First-principles data

Task: estimate the r2SCAN result for Ca2NF (space group Fd-3m).
Answer: volume 15.4 Å³/atom

Task: estimate the r2SCAN result for 1:2 ordered perovskite barium magnesium tantalum oxide (at 6 gigapascals) (remark: doubtful).
Answer: hole mass (harmonic mean over directions) 1.276 m_e